Calculated properties

HSE06+D3 gives a sheet of InGa2Te3 (C2/m) (1 layer) a calculated band gap of 2.1 eV. DFT-PBEsol predicts that the (010) surface plane of As$_{4}$Ca$_{5}$P$_{4}$ (C2/m, No. 12) (18.1 Å film) has a surface energy of 0.6 J/m2. MEAM (force field) predicts that Co$_{4}$CrFe (P-1, No. 2) has a shear modulus (Hill average) of 68.58 GPa, a Young's modulus (Hill average) of 185.2 GPa, a highest zone-centre vibration of the computed cell of 301.1 cm⁻¹, an energy of mixing from CrCo2 and FeCo2 in the Cmcm structure of 3.359 meV/atom, a Poisson's ratio (Hill average) of 0.350 and a longitudinal speed of sound in a polycrystal of 5.933 km/s. r2SCAN+SOC predicts that Pd$_{\mathrm{Cu}}^{0}$ (site 3 of 4) in Au$_{2}$Cu$_{4}$PdSn$_{5}$ (P3m1, No. 156) (36-atom cell) has a density of states within about 0.4 eV of the Fermi level of 0.402 states/eV per atom. TM predicts that V$_{\mathrm{Ta}}^{0}$ (site 1 of 2) in C$_{4}$HfTa$_{3}$ (Cmmm, No. 65) (32-atom cell) has a density of states within about 0.4 eV of the Fermi level of 0.233 states/eV per atom. BEEF-vdW gives A15 Cr$_{3}$Ge a density of states within about 0.4 eV of the Fermi level of 0.799 states/eV per atom. PET-OMat-S (machine-learned potential) gives BCaRu (P4/nmm, No. 129) a bulk modulus of 43 GPa. r2SCAN+SOC gives the (110) surface of Co4Zn (I4/m) (3.9 Å film) a surface energy of 2.6 J/m2. hybrid DFT (HSE06) predicts that Rh$_{\mathrm{Zr}}$ in cubic perovskite barium zirconate (1 in 7) has a calculated widest gap near the Fermi level of 2.320 eV, a calculated gap between filled and empty levels of 1.645 eV, a net spin moment of the cell of 1 μB and a largest spin moment on one atom of 0.728 μB. As measured, undoped BaZrO3 (cubic perovskite, Pm-3m) has a band gap of 5.3 eV. DFT (LDA) gives the (001) surface plane of CaInNSr (Cmcm, No. 63) (7.4 Å film) a density of states within about 0.2 eV of the Fermi level of 0.480 states/eV per atom. DFT (r2SCAN) predicts that Zn substituting for Cu in Rh2CuAl (Fm-3m) (1 in 8) has a density of states within about 0.4 eV of the Fermi level of 0.785 states/eV per atom. DFT (LDA) predicts that Mn$_{\mathrm{Al}}$ in B2 cobalt aluminide (1 in 16) (remark: doubtful: it includes the strain energy of another functional's geometry) has a substitution energy of 1.8 eV. DFT-PBEsol gives HfRu$_{3}$Sc$_{2}$ (P4/mmm, No. 123) a calculated band gap of 0.0 eV. HISS gives Mg$_{\mathrm{Fe}}$ in FeO$_{4}$V$_{2}$ (Fd-3m, No. 227) (1 in 4) (remark: doubtful: the cell isn't fully relaxed) a density of states within about 0.4 eV of the Fermi level of 0.000 states/eV per atom, a net spin moment of the cell of 4 μB and a largest spin moment on one atom of 3.486 μB. DFT (r2SCAN) gives a neutral Ta vacancy in Ta2W3C5 (P-6m2) (40-atom cell, from the pure elements) a formation energy of 4.4 eV. r2SCAN+SOC gives P$_{\mathrm{Si}}$ (site 7 of 7) in Ge$_{2}$Si$_{7}$Sn$_{3}$ (P3m1, No. 156) (1 in 21) (remark: doubtful: it includes the strain energy of another functional's geometry) a substitution energy of 0.1 eV. r2SCAN+D3(BJ) gives the (10-10) surface plane of Sc$_{4}$SiZn$_{3}$ (R-3m, No. 166) (5.4 Å film) (remark: doubtful: it includes the strain energy of another functional's geometry) a surface energy of 1.7 J/m2. DFT-PBEsol predicts that the (001) surface of CrRu2 (C2/m) (18.1 Å film) has a net magnetic moment of 0.2 μB/atom. WC gives V$_{\mathrm{Na}}^{0}$ (site 2 of 4) in sodium orthotitanate (P-1, No. 2) (36-atom cell, from the pure elements) (remark: doubtful: it includes the strain energy of another functional's geometry) a formation energy of 4.0 eV. HSEsol gives the (010) surface plane of Cu$_{2}$S$_{5}$Sr$_{2}$U (C2/m, No. 12) (7.8 Å film) an electron affinity of 3.8 eV. hybrid DFT (HSE06) predicts that CoS$_{4}$V$_{2}$ (C2/m, No. 12) has a volume of 14 Å³/atom. DFT (LDA) predicts that Ga$_{2}$PtZr$_{2}$ (P4/mbm, No. 127) has a density of states within about 0.2 eV of the Fermi level of 0.386 states/eV per atom. DFT-PBEsol predicts that Si$_{\mathrm{Ga}}$ (site 3 of 4) in AlGa$_{4}$N$_{2}$P$_{3}$ (R3m, No. 160) (1 in 12) (remark: doubtful: it relaxed to a cell whose proportions differ from the given one's by over 8%) has a substitution energy of 0.3 eV. r2SCAN+rVV10 gives V$_{\mathrm{O}}^{0}$ (next to 1 Ni and 2 Ti) in NiO$_{5}$Ti$_{2}$ (Cmcm, No. 63) (48-atom cell) (remark: doubtful: the cell isn't fully relaxed) a net spin moment of the cell of 12 μB and a largest spin moment on one atom of 1.660 μB.